First-principles data

Q: What does r2SCAN with HSE06 band edges give for P on Si's site in FeSi2 (Cmce) (site 16g at 0.13 0.23 0.45, in the growth that favours it most) (remark: further charges may be stable)?
A: The formation energy with Fermi level in mid gap is 0.60 eV.

Q: What does r2SCAN with HSE06 band edges give for a niobium-on-titanium substitution (Nb(Ti)) in orthorhombic K2TiO3 (Cmcm) (remark: further charges may be stable)?
A: The emission width at 300 K (hole capture at charge 0) is 0.68 eV.